Simulation summary

Calculations on the reaction Sc* + 3 F* + 3 Ga(NMe2)3(g) → Sc vacancy + Sc(NMe2)3(g) + 3 GaF(NMe2)2(g) at a top Sc atom (originally bonded to 6 F) on ScF3(100) (6-fold coordinated site) (1.62 nm² supercell) with rev-vdW-DF2//r2SCAN+rVV10 (remark: r2SCAN+rVV10 missed its lab check on which materials etch; includes a rearrangement of the surface; the vacancy's form may be peculiar to r2SCAN+rVV10) yield an overall reaction energy per atom removed of 6.22 eV. With ωB97M-V//r2SCAN+rVV10, we obtain for the reaction Zr* + 4 F* + 4 SiH4(g) → Zr vacancy + ZrH4(g) + 4 SiH3F(g) at a top Zr atom (originally bonded to 6 F; already out on the surface, 6.4 Å from its lattice site) on fluorinated monoclinic ZrO2(-111), with 18.0 F per nm² (in a rebuilt form of the surface, 1.33 nm² cell) (remark: r2SCAN+rVV10 missed its lab check on which materials etch; the surface has many rebuilt forms, and lower ones may exist; the surface is metastable, as it has a lower form) an overall reaction energy per atom removed of 7.30 eV. With r2SCAN+rVV10, we obtain for the reaction Al* + 3 F* + 2 CH3COOH(g) → AlF(CH3COO)2(g) + 2 HF(g) at the added Al atom (originally bonded to 5 F) on α-AlF3(01-12) carrying one AlF3 adspecies (1.92 nm² supercell) (remark: this method missed its lab check on which materials etch) an overall reaction energy per atom removed of 3.07 eV. Calculations on the reaction Ga* + 3 F* + SiH4(g) → Ga vacancy + GaHF2(g) + SiH3F(g) at a top Ga atom (originally bonded to 5 F) on GaF3(01-12) at its fivefold site (2.01 nm² supercell) with ωB97M-V//r2SCAN+rVV10 (remark: r2SCAN+rVV10 missed its lab check on which materials etch) yield an overall reaction energy per atom removed of 3.66 eV.